Calculations on TiW₃ (space group P2/m) (-1.5% uniaxial strain along [001]) with EAM (force field) yield an energy relative to the unstrained cell of 3.591 meV/atom and a uniaxial stress, positive in tension of -4.689 GPa.
Calculations on a sheet of TiF3 (-1% biaxial strain in its plane) with HSEsol (remark: doubtful: this k-mesh is coarse for a metal) yield an ionization potential of 6.74 eV.
With SCAN, we obtain for NiPt (space group R-3m) (spins ferromagnetic) a calculated band gap of 0.00 eV. Measurements on Pt0.5Ni0.5 (alloy, disordered fcc, Fm-3m) find a band gap of 0 eV (a metal, no gap).
Calculations on CsCl-type PdAl with r2SCAN yield a lattice constant a of 3.051 Å, a density of 7.797 g/cm³, a mean distance to the nearest neighbour of 2.643 Å, a shortest distance from Pd to its first shell of neighbours of 2.643 Å and a longest distance from Pd to its first shell of neighbours of 2.643 Å. When it is measured, a = 3.036 Å (CsCl type, high-temperature form) and the density is 7.812 g/cm³ (cubic, phase stable above 1128 K, X-ray).
Calculations on GeSn (space group Fm-3m) with LDA yield an elastic constant C44 of 9.31 GPa, a Poisson's ratio (Hill average) of 0.355, a longitudinal speed of sound in a polycrystal of 3.782 km/s, a transverse speed of sound in a polycrystal of 1.795 km/s and an elastic Debye temperature of 212.9 K.
With PBE+D4, we obtain for RbLiSe2 (space group P63/mmc) a mean electron effective mass of 0.63 electron masses.
Calculations on ordered PbSe₀.₂Te₀.₈ (space group R-3m) with PBEsol (remark: doubtful) yield a hole mass (harmonic mean over directions) of 0.106 m_e.
Calculations on ordered Cd₀.₅Zn₀.₅Te (space group P-4m2) (+2.4% biaxial strain in the (110) plane) with PBE yield a calculated band gap of 0.75 eV.
Calculations on ordered Cd₀.₅Zn₀.₅S (space group P3m1) with r2SCAN yield a volume of 22.3 Å³ per atom.
Calculations on Zr₃Fe₄Sb₂ (space group P-62m) (+1.5% uniaxial strain along [11-20]) with PBE yield an energy relative to the unstrained cell of 1.736 meV/atom and a uniaxial stress, positive in tension of 2.060 GPa.
Calculations on Co2PtNi (space group Pmmm) with EAM (force field) yield a lowest optical phonon at the zone centre (negative if imaginary) of 99.28 cm⁻¹.
Calculations on WPb₂ (space group P6₂22) with PBEsol yield a volume of 21.5 Å³ per atom.